First-principles data

Ti5Al2C3 MAX phase
functional: SevenNet-l3i5 (machine-learned potential)
atomic volume: 13 Å^3/atom

K5CuP2 (R-3m)
functional: HSE06 hybrid DFT
atomic volume: 29 Å^3/atom